| Compound | Space group | System | Method | Result | lab value |
|---|---|---|---|---|---|
| Mn3BC | Cmcm | double counting: fixed, bands: r2scan, kelvin: 600 | r²SCAN+DMFT at 600 K with a fixed double counting | magnetic-ion PDOS normalized to the total DOS at the poorer DMFT gap edge (0 when the gap is absent or determined by a wide band) 0.00 % | - |
| ZnFe2GeN4 | R-3m | - | r2SCAN | ΔHf 0.1 eV per atom | - |
| SrYMgZr2N5 | R3m | - | a learned potential, Reuss's bound at 300 K, on a structure that the potential relaxed and DFT didn't | Reuss bulk modulus at 300 K from a machine-learning interatomic potential 164.7 GPa | - |
| NiO | P63/mmc | - | r2SCAN | ΔHf -1.1 eV per atom | NiO (rock salt, Fm-3m): formation enthalpy -240 kJ/mol |